Compound	Symmetry	System	Method	Remark	Maximum atom-resolved spin moment [μ_B]	measured
La2CoRhO6	No. 148	(11-20)-oriented surface, 11.2 Å thick film	r²SCAN	-	2.819	-
RbMnBr3	No. 194	-	WC	not the ground state	4.464	ordered moment 3.6 μB (CsNiCl3 type, for Mn, extrapolated to 0 K, neutron diffraction)
Sr3Bi2	R-3	Te substituting for Bi, 16.7% Te	PBEsol	-	0.044	-
LaInF6	No. 225	neutral interstitial H (H_i), cell size N_atoms = 32	PBEsol	doubtful: two programs disagree under PBEsol	0.905	-
Li3TaO4	No. 13	substitutional N impurity at the O site (NO) (5-fold site), substituted fraction x = 1/16	PBEsol	-	0.464	-
Cd4FeOSe4	No. 82	-	HISS	-	3.600	-
two-layer pseudowollastonite (CaSiO3)	-	substitutional Hf impurity at the Ca site (HfCa) (site 2 of 2), substituted fraction x = 1/6	PBEsol	doubtful: two programs disagree under PBEsol	0.532	-
MnHgC4N4S4	No. 1	-	PBEsol	doubtful: it relaxed to a cell whose proportions differ from the given one's by over 8%	3.852	-
Ag4HgGe2S7	No. 9	substitutional Bi impurity at the S site (BiS) (site 2 of 7), substituted fraction x = 1/14	r²SCAN	-	0.280	-
TbAgTe2	No. 113	-	HSEsol	not the ground state	6.023	-
Cd2CuP2O8	No. 2	-	HISS	-	0.801	-
TiCrCl6	-	sheet	HSE06	-	2.977	-
In3GaAl3P7	No. 8	neutral vacant P site (VP) (site 3 of 7), cell size N_atoms = 42	r2SCAN+rVV10	-	0.101	-
CaAl2O4	P21/m	C substituting for O (site 3 of 4), 12.5% C	HSE06	doubtful	1.080	-
V2Se3	No. 2	(010)-oriented surface, 13.2 Å thick film	r²SCAN	not the ground state	2.240	-
MgMnBi2S4Cl2	No. 12	(010)-oriented surface, 7.7 Å thick film	HSE06	not the ground state	4.530	-
VPt3S4Se4	No. 6	-	HSE06+D3	-	1.288	-
Co4Pt4Ni	No. 139	(110)-oriented surface, 11.2 Å thick film	HSE06	doubtful: the cells may be in different spin or electronic states, so their differences needn't come from the stated change	2.485	-
orthorhombic YNiO3	-	(100)-oriented surface, 8.2 Å thick film	HSE06	-	1.013	-
Ba2RuInO6	No. 225	-	r²SCAN	not the ground state	1.759	-
CmCl3	No. 176	(0001)-oriented surface, 8.2 Å thick film	optPBE-vdW	-	6.752	-
SrCuMnTe3	No. 11	-	HISS	-	4.435	-
SrCaCu2F8	No. 82	-	LDA+U	-	0.777	-
ordered Ga0.25Al0.75As	No. 156	neutral Ga on the As site (GaAs) (site 4 of 4), cell size N_atoms = 32	mBJ	-	0.000	-
AcMnOTe2	No. 12	-	HSE06	not the ground state	4.430	-
MgGd3AlS7	P63	-	PBEsol	-	6.925	-
NpBr3	P63/m	(0001) surface, 8.7 Å film	PBEsol	-	3.735	-
hexagonal LiO	-	substitutional Cr impurity at the Li site (CrLi) (site 1 of 2), substituted fraction x = 1/36	r²SCAN	-	2.072	-
HfTi2VO8	No. 71	-	HISS	-	0.852	-
Mg2ZnCoF8	No. 2	-	LDA+U	-	2.706	-
Li2AgMnCl6	P1	-	LDA	-	3.671	-
VSnS4	No. 31	atomically thin sheet, 2 ML	HISS	-	1.074	-